First-principles data

Q: What does PBEsol at r²SCAN's lattice give for N_O in α-quartz silica (P3₂21, trigonal) (charge 0, C1 symmetry, atom: the defect's N, with 2 Si as neighbours)?
A: The single-atom (Einstein) wavenumber (stiffest axis, with all other atoms held) is 953 cm-1.

Q: What does r2SCAN give for the Hf_Si–C_Si center in beta-silicon nitride (charge -3, C1 symmetry, atom: the defect's C, with 2 N and 1 Si as neighbours) (remark: the defect has a further local mode, which wasn't calculated)?
A: The single-atom (Einstein) wavenumber (stiffest axis, with all other atoms held) is 1044 cm-1, the single-atom (Einstein) wavenumber (middle axis, with all other atoms held) is 944 cm-1 and the single-atom (Einstein) wavenumber (softest axis, with all other atoms held) is 449 cm-1.

Q: What does r2SCAN give for Si on Hf's site next to interstitial H in monoclinic HfO2 (P21/c) (charge +1, C1 symmetry, atom: the defect's Si, with 4 O as neighbours)?
A: The single-atom (Einstein) wavenumber (stiffest axis, with all other atoms held) is 666 cm-1, the single-atom (Einstein) wavenumber (middle axis, with all other atoms held) is 649 cm-1 and the single-atom (Einstein) wavenumber (softest axis, with all other atoms held) is 550 cm-1.

Task: estimate the r2SCAN result for the F_N–B_Ga center in hexagonal gallium nitride (charge 0, C3v symmetry, atom: the defect's B, with 1 F and 3 N as neighbours).
Answer: single-atom (Einstein) wavenumber (stiffest axis, with all other atoms held) 851 cm-1, single-atom (Einstein) wavenumber (middle axis, with all other atoms held) 677 cm-1 and single-atom (Einstein) wavenumber (softest axis, with all other atoms held) 665 cm-1

Q: What does r2SCAN give for the Oᵢ–Fᵢ center in 4H-silicon carbide (P6₃mc, hexagonal) (4H polytype, charge -1, Cs symmetry, atom: the defect's F, with 3 Si, 1 O and 3 C as neighbours)?
A: The single-atom (Einstein) wavenumber (stiffest axis, with all other atoms held) is 502 cm-1, the single-atom (Einstein) wavenumber (middle axis, with all other atoms held) is 449 cm-1 and the single-atom (Einstein) wavenumber (softest axis, with all other atoms held) is 405 cm-1.

Q: What does r2SCAN give for C on Si's site next to interstitial Ni in diamond cubic Si (Fd-3m) (charge 0, Cs symmetry, atom: the defect's C, with 4 Si as neighbours) (remark: further local modes may be missing)?
A: The single-atom (Einstein) wavenumber (stiffest axis, with all other atoms held) is 569 cm-1, the single-atom (Einstein) wavenumber (middle axis, with all other atoms held) is 562 cm-1 and the single-atom (Einstein) wavenumber (softest axis, with all other atoms held) is 549 cm-1.

Task: estimate the r2SCAN result for the N_O–C_O center in sapphire (alumina) (charge +3, C1 symmetry, atom: the defect's N, with 1 C and 3 Al as neighbours).
Answer: single-atom (Einstein) wavenumber (stiffest axis, with all other atoms held) 1060 cm-1, single-atom (Einstein) wavenumber (middle axis, with all other atoms held) 720 cm-1 and single-atom (Einstein) wavenumber (softest axis, with all other atoms held) 493 cm-1